Relaxed structures from a DFT study of amorphous Co65W35; melt-quenched, begun with parallel moments

They can include metastable forms, forms that only their symmetry keeps from distorting, and reference structures, such as a clean host or a free molecule. Many lattices were held, and may come from another functional. Learned potentials proposed many of the starting structures, and made any amorphous part.

A cell of the glass (91 Co and 49 W atoms, net moment 20.3 μB), relaxed in PBEsol with its volume free:
140
Lattice="11.9023 0 0 0 11.9023 0 0 0 11.9023" pbc="T T T"
W 4.017 0.757 0.04
Co 6.699 0.925 0.109
Co 9.845 8.943 0.187
Co 7.549 9.031 0.278
Co 0.218 9.638 0.319
Co 1.82 3.648 0.493
W 9.175 4.022 0.605
W 5.485 10.585 0.627
Co 6.889 3.185 0.7
Co 4.521 3.272 0.698
W 2.885 9.624 0.784
Co 5.022 5.79 0.98
W 10.934 6.81 1.121
Co 10.414 1.937 1.171
W 10.159 11.232 1.233
Co 7.325 5.489 1.282
W 1.275 11.556 1.34
Co 8.59 7.338 1.595
Co 0.591 1.895 1.715
Co 11.415 4.185 1.726
Co 3.206 7.191 1.652
Co 7.588 11.147 1.652
Co 1.287 5.739 1.753
W 5.945 8.006 1.803
W 8.288 1.496 1.984
Co 2.983 2.025 1.996
W 5.51 1.466 2.229
Co 3.314 4.605 2.163
W 1.087 8.216 2.297
Co 10.827 9.209 2.368
Co 3.705 11.533 2.37
Co 9.532 5.386 2.637
Co 5.836 4.103 2.658
Co 8.057 3.614 2.986
W 8.208 9.217 2.965
Co 5.696 10.336 3.038
W 1.318 3.554 3.223
Co 10.797 1.304 3.294
Co 3.931 8.707 3.422
Co 1.993 10.157 3.437
Co 11.647 11.077 3.429
Co 9.195 11.442 3.421
W 4.829 6.159 3.482
Co 9.952 7.515 3.581
W 7.456 6.227 3.691
W 1.892 0.779 3.804
W 11.676 5.851 3.831
Co 6.902 0.168 3.87
W 4.028 3.3 4.026
W 2.372 6.335 4.022
Co 6.194 8.436 4.246
Co 10.426 3.7 4.269
Co 4.524 0.847 4.449
Co 6.418 2.478 4.435
Co 0.316 8.429 4.52
W 8.722 1.693 4.747
Co 10.171 9.573 4.722
Co 9.46 5.774 5.065
Co 8.306 8.026 5.225
W 11.889 1.953 5.321
Co 4.943 10.17 5.314
Co 8.085 4.061 5.362
Co 1.034 4.375 5.447
Co 5.835 4.838 5.394
Co 2.931 11.218 5.427
Co 10.316 11.829 5.361
W 2.528 8.829 5.517
W 8.087 10.542 5.493
Co 2.493 2.472 5.607
W 0.581 10.854 5.71
W 4.645 7.333 5.762
Co 1.054 6.701 6.073
W 10.547 7.54 6.188
W 6.203 0.369 6.255
Co 4.92 2.684 6.253
W 3.435 4.931 6.257
Co 9.901 2.79 6.534
Co 11.063 5.034 6.664
W 7.493 6.249 6.701
Co 3.841 0.666 6.912
Co 7.291 2.502 6.854
W 6.398 9 6.863
Co 1.554 0.767 6.999
Co 8.78 0.586 7.08
Co 0.568 8.873 7.095
Co 11.135 0.851 7.398
Co 0.422 3.007 7.505
Co 8.747 8.593 7.473
W 10.278 10.33 7.465
Co 1.445 5.064 7.733
Co 5.263 6.245 7.772
W 2.665 7.258 7.859
W 2.677 10.292 7.92
W 3.022 2.848 7.991
W 8.799 4.368 7.957
Co 5.126 10.923 8.04
W 5.78 3.905 8.191
Co 11.745 6.874 8.175
Co 5.373 1.532 8.345
Co 4.512 8.673 8.273
W 7.632 10.763 8.366
Co 0.44 11.039 8.502
Co 9.444 6.67 8.597
Co 7.109 7.697 8.842
Co 11.396 4.744 9.023
Co 3.541 5.026 9.022
W 10.232 2.448 9.06
W 7.641 1.564 9.189
Co 9.737 0.039 9.272
W 0.873 1.414 9.306
Co 7.2 5.581 9.282
W 3.414 0.514 9.4
W 0.665 8.781 9.51
Co 1.489 3.888 9.819
Co 1.492 6.314 9.766
Co 4.625 6.943 9.873
Co 8.811 9.023 9.856
Co 2.83 8.467 10.127
Co 5.965 11.747 10.065
W 6.132 9.239 10.19
Co 10.79 10.031 10.269
Co 7.763 3.578 10.37
Co 9.717 4.921 10.431
Co 3.41 2.944 10.517
Co 10.994 7.25 10.505
Co 4.04 10.343 10.48
Co 5.657 2.29 10.555
Co 1.689 10.884 10.662
W 5.502 4.665 10.772
W 11.325 0.31 11.13
W 8.654 6.898 11.096
W 8.239 11.15 11.136
Co 9.049 1.584 11.247
W 11.545 3.061 11.28
Co 6.412 6.911 11.349
Co 0.172 5.341 11.487
Co 1.721 1.45 11.591
W 2.952 5.584 11.551
Co 4.495 8.145 11.789
Co 1.337 7.477 11.852

A cell of the glass (91 Co and 49 W atoms, net moment 20.6 μB), relaxed in PBEsol with its volume free:
140
Lattice="11.8884 0 0 0 11.8884 0 0 0 11.8884" pbc="T T T"
Co 8.349 2.222 0.137
Co 9.368 4.325 0.052
Co 10.827 6.379 0.065
Co 2.95 0.959 0.259
Co 9.875 10.104 0.524
W 3.205 4.988 0.635
Co 8.032 6.268 0.641
Co 2.085 8.798 0.715
Co 11.602 8.408 1.019
W 0.086 4.255 1.106
Co 5.524 5.568 1.054
Co 1.343 6.633 1.082
W 0.611 1.099 1.196
W 6.283 1.661 1.229
W 6.175 7.829 1.178
Co 6.463 10.256 1.204
W 9.778 0.585 1.261
Co 2.369 3.031 1.563
W 4.193 9.518 1.564
Co 7.373 4.018 1.735
Co 2.25 10.954 1.679
Co 4.598 11.852 1.693
Co 3.465 7.121 1.947
W 9.203 8.041 1.864
Co 4.735 3.368 1.969
W 9.592 5.279 2.116
Co 11.711 10.537 2.193
Co 10.337 2.814 2.329
Co 11.488 6.529 2.482
Co 2.943 1.158 2.656
Co 7.353 11.742 2.764
Co 8.1 2.02 2.888
W 1.488 8.604 3.025
W 1.879 5.367 3.15
W 9.455 10.539 3.086
W 7.158 6.136 3.154
Co 4.377 5.321 3.253
W 7.175 8.999 3.331
Co 11.006 0.681 3.414
Co 5.096 1.447 3.43
W 0.757 2.623 3.403
Co 11.025 8.494 3.431
Co 4.932 8.115 3.478
Co 11.311 4.62 3.84
W 1.342 11.751 3.753
Co 8.779 4.036 3.878
W 5.276 10.813 3.885
W 6.286 3.536 3.967
W 3.389 3.073 4.202
Co 3.14 9.783 4.259
W 9.725 6.482 4.543
Co 2.965 7.217 4.484
Co 9.038 0.576 4.584
Co 0.48 6.706 4.674
Co 11.52 10.326 4.725
Co 6.802 0.961 4.83
Co 10.501 2.545 4.806
Co 9.221 8.928 4.771
Co 3.535 0.24 4.88
Co 7.591 10.644 5.045
W 5.465 6.344 5.169
Co 7.611 7.473 5.377
Co 7.639 5.167 5.519
W 1.036 4.278 5.624
Co 3.473 5.084 5.58
Co 5.656 8.974 5.626
Co 1.512 1.759 5.7
Co 8.052 2.696 5.73
Co 1.48 8.729 5.698
Co 4.954 1.974 5.775
W 11.113 0.6 6.013
Co 9.966 4.448 5.989
Co 1.55 11.16 5.963
W 11.013 8.261 6.17
Co 9.754 10.483 6.35
Co 1.826 6.438 6.595
W 5.708 11.398 6.586
W 5.944 3.899 6.781
Co 11.416 6.061 6.834
W 3.474 10.042 6.839
W 3.883 7.542 6.945
W 8.257 0.38 6.965
Co 11.771 2.83 7.056
W 7.809 9.303 7.111
W 3.116 0.675 7.239
Co 11.879 10.21 7.236
W 3.309 3.351 7.253
Co 6.451 7.067 7.321
W 8.983 6.587 7.422
Co 9.613 2.301 7.538
Co 8.24 4.246 7.536
Co 0.681 0.581 7.888
Co 4.501 5.425 7.902
Co 5.236 1.344 8.142
Co 7.291 2.27 8.109
Co 5.583 9.195 8.081
W 1.166 8.282 8.156
Co 10.399 4.581 8.329
Co 10.017 8.699 8.313
Co 10.316 11.772 8.337
W 0.982 4.757 8.411
Co 1.697 2.373 8.707
Co 1.925 10.712 8.793
Co 6.787 5.409 8.976
Co 4.377 11.101 9.011
W 6.872 11.195 9.047
Co 2.767 6.59 9.104
Co 5.313 3.495 9.205
Co 5.084 7.274 9.233
Co 3.375 8.888 9.186
Co 11.258 6.674 9.271
Co 7.648 8.25 9.27
W 11.222 2.116 9.39
Co 11.532 10.161 9.523
Co 8.734 0.958 9.704
Co 3.049 4.15 9.658
W 8.752 3.37 9.767
W 3.576 1.45 9.879
Co 9.113 10.264 9.911
W 8.968 6.208 10.181
Co 1.145 0.539 10.418
W 6.417 1.684 10.371
Co 11.209 4.439 10.487
Co 1.166 8.299 10.491
Co 4.712 5.367 10.567
Co 10.421 8.423 10.745
W 5.654 9.343 10.684
W 1.233 5.851 10.794
Co 10.624 0.124 10.859
Co 6.546 6.853 10.887
W 3.011 10.544 11
W 1.497 2.984 11.138
W 6.742 4.267 11.29
W 3.697 7.532 11.342
Co 5.217 11.71 11.359
Co 4.408 2.989 11.524
Co 8.071 8.698 11.602
W 7.88 11.456 11.628
Co 10.752 2.428 11.712
W 0.391 10.465 11.765

A cell of the glass (91 Co and 49 W atoms, net moment 2.1 μB), relaxed in PBEsol with its volume free:
140
Lattice="11.8892 0 0 0 11.8892 0 0 0 11.8892" pbc="T T T"
Co 8.345 2.222 0.135
Co 9.365 4.316 0.061
Co 10.816 6.381 0.074
Co 2.946 0.963 0.26
Co 9.88 10.106 0.522
W 3.205 4.993 0.634
Co 8.048 6.271 0.636
Co 2.088 8.795 0.715
Co 5.526 5.571 1.046
Co 11.604 8.408 1.009
W 0.085 4.252 1.107
Co 1.342 6.632 1.077
W 0.609 1.097 1.204
W 6.285 1.654 1.23
W 6.186 7.83 1.178
Co 6.46 10.271 1.204
W 9.775 0.581 1.262
Co 2.372 3.032 1.559
W 4.197 9.511 1.574
Co 7.369 4.02 1.735
Co 2.248 10.947 1.675
Co 4.585 11.847 1.68
Co 3.466 7.124 1.948
W 9.2 8.043 1.861
Co 4.737 3.37 1.969
W 9.59 5.276 2.12
Co 11.716 10.533 2.19
Co 10.334 2.812 2.33
Co 11.491 6.53 2.481
Co 2.938 1.154 2.657
Co 7.359 11.753 2.767
Co 8.106 2.025 2.89
W 1.492 8.602 3.027
W 1.883 5.367 3.144
W 9.462 10.54 3.09
Co 4.389 5.329 3.248
W 7.156 6.13 3.154
W 7.184 9.021 3.311
Co 11.011 0.678 3.416
Co 5.093 1.439 3.419
W 0.758 2.624 3.401
Co 11.027 8.494 3.426
Co 4.959 8.082 3.484
Co 11.313 4.625 3.842
W 1.343 11.745 3.753
Co 8.781 4.037 3.885
W 5.284 10.815 3.877
W 6.286 3.525 3.971
W 3.389 3.073 4.194
Co 3.164 9.761 4.268
W 9.724 6.483 4.542
Co 2.968 7.22 4.487
Co 9.04 0.578 4.586
Co 0.481 6.705 4.672
Co 11.522 10.324 4.723
Co 6.802 0.971 4.835
Co 10.513 2.546 4.804
Co 9.219 8.924 4.774
Co 3.534 0.234 4.873
Co 7.592 10.645 5.045
W 5.466 6.32 5.189
Co 7.599 7.478 5.366
Co 7.64 5.169 5.524
W 1.032 4.28 5.62
Co 3.465 5.084 5.568
Co 5.648 8.978 5.622
Co 1.511 1.758 5.697
Co 8.053 2.696 5.738
Co 1.485 8.727 5.703
Co 4.942 1.97 5.767
W 11.114 0.6 6.016
Co 9.968 4.448 5.991
Co 1.551 11.158 5.963
W 11.018 8.26 6.167
Co 9.758 10.482 6.352
Co 1.826 6.431 6.604
W 5.712 11.403 6.586
W 5.942 3.886 6.788
Co 11.412 6.062 6.832
W 3.473 10.048 6.846
W 3.879 7.548 6.942
W 8.27 0.382 6.966
Co 11.773 2.835 7.057
W 7.807 9.308 7.122
W 3.116 0.679 7.236
W 3.302 3.357 7.246
Co 11.886 10.211 7.237
Co 6.455 7.076 7.323
W 8.974 6.591 7.412
Co 9.616 2.305 7.541
Co 8.242 4.247 7.542
Co 0.687 0.584 7.887
Co 4.5 5.428 7.895
Co 5.231 1.357 8.137
Co 7.296 2.269 8.113
Co 5.581 9.198 8.082
W 1.159 8.279 8.167
Co 10.4 4.593 8.335
Co 10.018 8.695 8.307
Co 10.325 11.774 8.348
W 0.974 4.758 8.418
Co 1.696 2.377 8.708
Co 1.918 10.714 8.803
Co 6.788 5.407 8.98
Co 4.372 11.11 9.01
W 6.867 11.206 9.04
Co 2.769 6.592 9.104
Co 5.31 3.501 9.211
Co 5.079 7.278 9.227
Co 3.37 8.893 9.19
Co 11.254 6.673 9.271
Co 7.655 8.241 9.268
W 11.222 2.117 9.395
Co 11.529 10.152 9.524
Co 8.734 0.96 9.717
Co 3.046 4.153 9.66
W 8.758 3.367 9.767
W 3.574 1.455 9.879
Co 9.101 10.26 9.901
W 8.966 6.202 10.177
Co 1.142 0.541 10.422
W 6.415 1.69 10.372
Co 11.208 4.433 10.496
Co 1.159 8.304 10.504
Co 4.708 5.372 10.571
Co 10.416 8.422 10.74
W 5.664 9.347 10.681
W 1.229 5.853 10.793
Co 10.62 0.119 10.859
Co 6.544 6.857 10.893
W 3.018 10.548 11.009
W 1.498 2.983 11.14
W 6.742 4.269 11.287
W 3.707 7.539 11.342
Co 5.218 11.716 11.352
Co 4.402 2.987 11.529
Co 8.063 8.704 11.606
W 7.88 11.455 11.622
Co 10.754 2.422 11.719
W 0.395 10.467 11.765

A cell of the glass (91 Co and 49 W atoms, net moment 0.5 μB), relaxed in PBEsol with its volume free:
140
Lattice="11.8915 0 0 0 11.8915 0 0 0 11.8915" pbc="T T T"
Co 8.347 2.223 0.136
Co 9.367 4.316 0.059
Co 10.817 6.382 0.074
Co 2.946 0.963 0.26
Co 9.883 10.107 0.522
W 3.206 4.994 0.634
Co 8.049 6.272 0.634
Co 2.09 8.797 0.716
Co 5.528 5.572 1.046
Co 11.606 8.41 1.01
W 0.084 4.254 1.108
Co 1.342 6.633 1.077
W 0.61 1.098 1.204
W 6.286 1.654 1.23
W 6.186 7.831 1.179
Co 6.461 10.273 1.205
W 9.776 0.581 1.262
Co 2.373 3.032 1.559
W 4.198 9.511 1.575
Co 7.37 4.021 1.735
Co 2.249 10.949 1.676
Co 4.585 11.849 1.68
Co 3.467 7.126 1.949
W 9.204 8.045 1.862
Co 4.738 3.371 1.969
W 9.594 5.277 2.123
Co 11.718 10.535 2.191
Co 10.336 2.813 2.33
Co 11.493 6.529 2.481
Co 2.938 1.154 2.658
Co 7.361 11.755 2.768
Co 8.108 2.026 2.89
W 1.493 8.604 3.029
W 1.884 5.369 3.145
W 9.464 10.542 3.091
Co 4.39 5.33 3.249
W 7.157 6.131 3.155
W 7.185 9.023 3.31
Co 11.014 0.679 3.416
Co 5.093 1.438 3.419
W 0.759 2.625 3.401
Co 11.027 8.497 3.428
Co 4.962 8.081 3.484
Co 11.314 4.626 3.842
W 1.344 11.746 3.754
Co 8.783 4.038 3.885
W 5.285 10.817 3.878
W 6.287 3.526 3.971
W 3.39 3.074 4.194
Co 3.167 9.761 4.27
W 9.725 6.484 4.542
Co 2.968 7.222 4.488
Co 9.039 0.578 4.587
Co 0.482 6.706 4.673
Co 11.525 10.326 4.724
Co 6.805 0.971 4.837
Co 10.515 2.545 4.806
Co 9.223 8.926 4.775
Co 3.535 0.232 4.873
Co 7.594 10.648 5.047
W 5.468 6.321 5.191
Co 7.597 7.478 5.366
Co 7.642 5.171 5.526
W 1.032 4.28 5.621
Co 3.465 5.085 5.569
Co 5.648 8.98 5.623
Co 1.51 1.759 5.698
Co 8.055 2.696 5.739
Co 1.486 8.728 5.705
Co 4.942 1.97 5.767
W 11.116 0.6 6.018
Co 9.969 4.449 5.993
Co 1.551 11.16 5.964
W 11.021 8.262 6.167
Co 9.759 10.483 6.353
Co 1.827 6.432 6.605
W 5.713 11.406 6.587
W 5.944 3.885 6.79
Co 11.415 6.064 6.835
W 3.472 10.05 6.847
W 3.88 7.55 6.944
W 8.272 0.382 6.968
Co 11.776 2.836 7.058
W 7.809 9.312 7.12
W 3.116 0.68 7.237
W 3.302 3.358 7.248
Co 11.888 10.212 7.238
Co 6.456 7.079 7.323
W 8.974 6.592 7.412
Co 9.617 2.306 7.543
Co 8.243 4.247 7.541
Co 0.686 0.585 7.889
Co 4.502 5.43 7.896
Co 5.232 1.358 8.138
Co 7.297 2.269 8.113
Co 5.582 9.199 8.085
W 1.16 8.28 8.17
Co 10.401 4.595 8.337
Co 10.022 8.696 8.31
Co 10.327 11.776 8.349
W 0.973 4.759 8.42
Co 1.696 2.376 8.71
Co 1.919 10.715 8.805
Co 6.789 5.407 8.982
Co 4.373 11.112 9.012
W 6.867 11.21 9.042
Co 2.77 6.592 9.106
Co 5.311 3.502 9.213
Co 5.078 7.277 9.23
Co 3.372 8.895 9.191
Co 11.256 6.675 9.273
Co 7.658 8.244 9.274
W 11.225 2.117 9.396
Co 11.532 10.155 9.528
Co 8.736 0.961 9.72
Co 3.047 4.155 9.662
W 8.76 3.368 9.77
W 3.575 1.455 9.88
Co 9.1 10.259 9.899
W 8.966 6.201 10.177
Co 1.141 0.541 10.423
W 6.416 1.691 10.374
Co 11.21 4.434 10.498
Co 1.159 8.305 10.507
Co 4.709 5.374 10.572
Co 10.417 8.424 10.742
W 5.663 9.349 10.683
W 1.23 5.855 10.795
Co 10.623 0.119 10.862
Co 6.543 6.859 10.893
W 3.02 10.55 11.011
W 1.498 2.984 11.142
W 6.743 4.271 11.289
W 3.708 7.54 11.344
Co 5.218 11.719 11.353
Co 4.403 2.988 11.532
Co 8.066 8.707 11.608
W 7.883 11.457 11.624
Co 10.757 2.422 11.722
W 0.396 10.47 11.767

A cell of the glass (91 Co and 49 W atoms, net moment 13.2 μB), relaxed in PBEsol with its volume free:
140
Lattice="11.887 0 0 0 11.887 0 0 0 11.887" pbc="T T T"
Co 8.887 0.179 0.033
W 7.915 2.641 0.016
W 10.979 5.959 0.02
W 2.999 9.279 0.027
W 4.165 1.474 0.05
Co 11.596 3.5 0.134
Co 3.313 5.72 0.052
Co 5.362 9.978 0.349
W 5.597 4.45 0.495
W 10.639 10.489 0.547
Co 9.298 7.971 0.728
W 8.143 5.688 0.817
W 4.85 7.367 0.916
Co 3.446 3.555 1.192
W 1.417 5.015 1.248
W 0.127 8.319 1.216
Co 0.987 11.335 1.238
W 10.351 1.751 1.325
W 7.699 10.383 1.257
Co 3.46 11.397 1.294
Co 5.831 2.262 1.535
Co 9.755 4.129 1.624
Co 2.399 7.368 1.571
W 1.532 1.876 1.672
Co 6.992 8.225 1.893
Co 5.801 11.72 1.979
Co 7.899 1.222 2.09
Co 6.242 5.801 2.321
Co 4.24 9.212 2.32
Co 3.783 5.705 2.441
Co 1.988 9.511 2.365
Co 9.66 11.572 2.454
Co 3.72 1.71 2.732
W 10.727 6.323 2.669
W 7.605 3.608 2.783
W 9.796 8.915 2.851
Co 8.3 6.773 3.017
W 11.775 3.803 3.136
Co 11.731 10.32 3.052
Co 11.699 0.862 3.178
Co 2.448 3.717 3.416
Co 9.687 2.454 3.519
W 4.95 3.835 3.514
Co 1.428 5.86 3.478
Co 0.532 7.958 3.536
W 2.107 11.663 3.46
Co 5.927 9.86 3.581
Co 7.634 11.32 3.64
Co 6.156 1.497 3.73
Co 4.44 11.617 3.726
Co 3.035 7.778 3.765
W 5.53 7.473 3.975
Co 9.401 4.806 4.057
Co 7.079 5.49 4.501
W 7.954 9.084 4.574
Co 9.884 11.061 4.639
Co 3.542 5.735 4.738
Co 1.72 9.568 4.735
W 1.419 2.012 4.851
Co 3.979 9.697 4.89
W 8.332 1.263 5.016
Co 11.465 6.021 5.011
Co 9.395 7.212 5.032
Co 4.148 1.586 5.15
W 11.13 9.05 5.236
Co 0.318 11.386 5.157
Co 11.008 3.52 5.308
Co 10.746 1.297 5.642
W 6.675 3.207 5.559
Co 3.638 3.697 5.685
W 5.827 11.763 5.691
W 1.38 4.547 5.774
W 1.657 7.215 5.782
Co 4.203 7.641 5.988
Co 2.842 11.533 5.952
Co 6.03 9.374 6.07
Co 8.044 11.075 6.231
W 5.53 5.512 6.265
W 8.729 5.404 6.435
Co 7.273 7.346 6.365
Co 9.04 3.037 6.627
Co 9.122 9.003 6.745
Co 10.55 11.007 6.984
Co 2.617 1.886 7.054
W 1.162 9.62 7.075
W 0.669 0.449 7.207
Co 10.979 4.834 7.206
Co 3.285 5.662 7.189
W 11.095 7.264 7.194
Co 0.298 2.782 7.287
Co 7.178 1.479 7.449
W 4.881 2.893 7.496
W 4.154 9.858 7.504
Co 4.612 0.588 7.6
Co 2.736 7.933 7.808
Co 7.077 3.983 7.913
W 9.971 1.369 8.014
Co 1.13 5.954 8.127
Co 5.039 7.348 8.094
Co 6.42 11.185 8.183
Co 9.038 7.472 8.448
W 6.938 8.946 8.361
Co 8.77 10.766 8.405
Co 2.664 11.667 8.41
W 2.303 3.823 8.504
Co 10.668 9.272 8.598
W 7.033 6.229 8.712
Co 4.988 4.874 8.779
Co 9.21 5.027 8.795
Co 0.675 10.719 9.097
Co 0.788 8.136 9.166
Co 8.447 2.864 9.285
Co 0.633 1.451 9.371
Co 3.45 1.765 9.448
W 11.38 3.763 9.4
Co 11.1 6.253 9.416
Co 2.695 9.583 9.557
W 3.173 6.582 9.685
W 7.886 0.608 9.798
W 5.947 2.537 9.94
W 10.606 11.546 9.92
W 4.689 11.318 9.989
Co 4.91 8.732 10.137
Co 7.202 4.693 10.513
Co 1.216 5.092 10.506
W 9.019 9.396 10.477
Co 6.837 10.312 10.497
Co 10.189 1.962 10.569
Co 3.892 3.913 10.611
Co 8.944 6.593 10.585
Co 5.403 6.279 10.655
Co 10.979 8.17 10.822
W 2.142 11.853 10.924
Co 9.492 4.244 11.045
W 1.823 2.808 11.089
Co 0.796 9.719 11.171
Co 1.339 7.261 11.317
W 7.015 8.002 11.318
Co 0.077 0.989 11.632
Co 6.383 0.471 11.707
